Simulation summary

hybrid DFT (HSE06) predicts that Al substituting for Zn (next to 4 Ir and 4 Zn) in TaIrZn2 [F-43m] (1 in 16) (remark: doubtful: it includes the strain energy of another functional's geometry) has a substitutional energy of -0.59 eV. hybrid DFT (HSE06) predicts that oxygen substituting for nitrogen in Y2PtN2 [I4/mmm] (1 out of 10) has a substitutional energy of -2.88 eV. PET-OMAD-S (machine-learned potential) predicts that tin substituting for indium in AuAg2In [I-4m2] (1 out of 8) has a substitutional energy of 0.15 eV. PET-OMat-S (machine-learned potential) predicts that gallium substituting for palladium (site 2 of 2) in Pd2P2O7 [C2/c] (1 out of 8) has a substitutional energy of -2.50 eV. hybrid DFT (HSE06) gives Hg substituting for Na in NaHF2 [Pnnm] (1 in 8) (remark: doubtful: it includes the strain energy of another functional's geometry) a substitutional energy of 4.76 eV. hybrid DFT (HSE06) predicts that niobium substituting for zirconium (8-fold site) in Zr5Si3N [P63/mcm] (1 out of 20) has a substitutional energy of -0.18 eV. vdW-DF2 predicts that magnesium substituting for zinc in Ag4Zn [C2/m] (1 out of 7) (remark: doubtful: it includes the strain energy of another functional's geometry) has a substitutional energy of -0.82 eV. DFT (LDA) predicts that oxygen substituting for nitrogen (site 2 of 3) in In6N3PAs2 [Cm] (1 out of 9) (remark: doubtful: it includes the strain energy of another functional's geometry) has a substitutional energy of -2.46 eV. rVV10 gives gallium substituting for cobalt in Ru3CoAl4 [P4/mmm] (1 out of 4) (remark: doubtful: it includes the strain energy of another functional's geometry) a substitutional energy of 0.87 eV. r²SCAN+D3(BJ) predicts that bismuth substituting for molybdenum in W2TiMoS8 [P3m1] (1 out of 4) has a substitutional energy of 6.43 eV. DFT (PBEsol) predicts that titanium substituting for vanadium in V2MoB6 [P6/mmm] (1 out of 6) has a substitutional energy of -1.12 eV. DFT (PBEsol) gives hafnium substituting for zirconium in Mg2ZrPt3 [P4/mmm] (1 out of 4) (remark: doubtful) a substitutional energy of -0.02 eV. DFT (LDA) predicts that gallium substituting for mercury (site 3 of 4) in MgHg4Te5 [Cm] (1 out of 12) (remark: doubtful: it includes the strain energy of another functional's geometry) has a substitutional energy of -0.18 eV. optB88-vdW predicts that Hg substituting for Ga (5-fold site) in Ba2Zn4Ga3Ge [C222] (1 in 9) (remark: doubtful: it includes the strain energy of another functional's geometry) has a substitutional energy of 0.19 eV. DFT (r2SCAN) predicts that gold substituting for nickel in WNi4 [C2/m] (1 out of 24) has a substitutional energy of 0.80 eV. rMS-RPBEl gives silver substituting for magnesium in Rb2MgMnF6 [P4/mmm] (1 out of 4) (remark: not the ground state; doubtful: it includes the strain energy of another functional's geometry) a substitutional energy of 6.00 eV. DFT (PBEsol) predicts that niobium substituting for tungsten in Sr2CaWN4 [Pmn21] (1 out of 4) (remark: doubtful) has a substitutional energy of 1.11 eV. PET-OMat-S (machine-learned potential) gives Ba substituting for La in La2Ir4Sn3Sb [C222] (1 in 6) a substitutional energy of 1.02 eV. DFT (r2SCAN) predicts that strontium substituting for barium (site 1 of 2) in BaTiO3 [C2221] (1 out of 6) has a substitutional energy of 0.09 eV. hybrid DFT (HSE06) predicts that Ca substituting for K in K2NaRhH6 [P-3m1] (1 in 12) (remark: doubtful: it includes the strain energy of another functional's geometry) has a substitutional energy of 0.33 eV. hybrid DFT (HSE06) gives Hg substituting for Al (site 1 of 2) in In5Al2Sb7 [Cm] (1 in 6) (remark: doubtful: it includes the strain energy of another functional's geometry) a substitutional energy of 1.02 eV. r²SCAN+D3(BJ)-ATM predicts that silver substituting for magnesium in CaMgGa2 [P4/mmm] (1 out of 8) has a substitutional energy of 0.61 eV. MACE-MPA-0 (machine-learned potential) predicts that cobalt substituting for rhodium in half-Heusler ScRhTe (1 out of 8) has a substitutional energy of 0.94 eV. r²SCAN+rVV10 predicts that In substituting for Si (next to 3 C) in Ge2SiC [Pm] (1 in 6) (remark: doubtful: it includes the strain energy of another functional's geometry) has a substitutional energy of 0.42 eV.